First-principles data

Within hybrid DFT (HSE06), a N substitutional on O in hafnium oxide [P4₂/nmc, no. 137] is found to have a shortest N–O bond length, q = +1 of 1.46 Å, an off-center distance of the N dopant, charge state +1 of 0.01 Å, a shortest N–Hf bond length, q = -1 of 2.04 Å and an off-center distance of the N dopant, charge state -1 of 0.11 Å. SiI₃N(CH₃)₂* → SiI₂N(CH₃)₂* + I* on C49 TiSi₂(021) (Si-terminated, a < c < b setting) was studied in RPBE//rev-vdW-DF2 (remark: not checked against measurements), where its reaction energy with each species adsorbed separately equals -1.05 eV. Within ωB97M-V//ωB97X-D3(BJ), gaseous WClBr⁻ (anion of: bromochlorotungsten) (remark: a ground state's spin is unsure; the ion may have a lower form) is found to have a spin multiplicity of the ground state of 6. amorphous Cu65Si35 (melt-quenched) was studied in r²SCAN on PBEsol geometries (remark: a learned potential made the glass), where its approximate fractional Cu character of the projected DOS at εF equals 75 % and its approximate fractional Si character of the projected DOS at εF equals 25 %. A Nb substitutional on Bi in Aurivillius-phase strontium bismuth tantalate [Cmc2₁, no. 36] was studied in r²SCAN with HSE06 band edges + a polaron self-interaction correction (remark: such peaks were too low in GaN), where its emission peak energy for radiative hole capture in charge state +1 equals 2.43 eV. BH₂OCH(CH₂N(CH₃)₂)(CH₃)* → BHOCH(CH₂N(CH₃)₂)(CH₃)* + H* on the Cu(111) surface was studied in optB88-vdW//rev-vdW-DF2 (remark: the same calculation in rev-vdW-DF2 missed its lab check), where its intrinsic activation energy of the surface step, from the adsorbed reactant equals 0.36 eV and its energy of the activated complex relative to the reactant in the gas phase equals -0.28 eV. Within HSE06-D3(BJ)//r²SCAN+rVV10, the etch step (*N)2SiF2 + HF(g) + NH3(g) → (*N)SiF3 + *NH + NH3(g) (HF breaking the Si-N back bond, with NH3 as the proton's relay; once the site has reacted with 1 HF) on amorphous Si₃N₄ with F and NH surface densities of 4.3 and 4.3 nm⁻², respectively (1.16 nm² slab cell, reaction at the Si with starting bonds of 1.58 and 1.58 Å to F and 1.72 and 1.74 Å to N, of which the 1.72 Å one is cleaved) (remark: r2SCAN+rVV10 missed its lab check on barriers; a higher saddle may lie on the way; its edge-sharing tetrahedra may be unusually reactive; one patch of a glass that a learned potential made; one site of one small amorphous model; the surface is metastable, as it has a lower form) is found to have a ΔE‡ measured from the separated reactants of -0.35 eV and a backward activation energy Ea,b (adsorbed products as reference) of 1.00 eV. An unsupported (111) film with a thickness of 2.28 nm, made of molybdenum [Im3̄m, no. 229] (25-atomic-layer-thick film) was studied in RPBE on rescaled r²SCAN geometries (remark: this method missed its lab check on elements' work functions), where its work function equals 3.86 eV. A C atom (in C3H5O2; bonded to 2 H and 2 C) of reacted EtCOOH (split into C3H5O2 (on Al) and H (on O)) on bare (0001) surface of α-Al₂O₃ (areal coverage of 0.73 per square nanometer) was studied in r²SCAN ΔSCF on r²SCAN+rVV10 geometries (remark: other products may be lower), where its C 1s binding energy (referenced to the vacuum level of the adsorbate-free surface, calibrated to one measured line) equals 290.59 eV. Within HISS, O-site N in amorphous In-Ga mixed oxide ([In]:[Ga] = 2:1) (on a fourfold-coordinated O site with Ga (1.92, 1.93 Å) and In (2.12, 2.17 Å) neighbors in the defect-free host) (remark: a learned potential made the glass; not checked against measurements, and a related check on crystals missed; one site in one model) is found to have a (1+/1−) thermodynamic transition level below the conduction band edge of 1.28 eV and a (1+/1−) thermodynamic transition level above the valence band edge of 2.19 eV. Within r²SCAN+rVV10, a Be substitutional on B in h-boron nitride [P6₃/mmc, no. 194] is found to have a Q_Bader(Be), q = -1 of 1.71 e. the reaction CH3NCH2* → CH2NCH2* + H* on Si-terminated tetragonal MoSi2(112) was studied in rev-vdW-DF2, where its dTS(C-H), breaking bond equals 1.62 Å, its magnitude of the TS imaginary frequency with the slab atoms held fixed equals 667 cm-1, its net atomic Bader charges summed over the adsorbate in the transition state equals -1.34 e and its ZPVE correction to the forward barrier height equals -0.15 eV.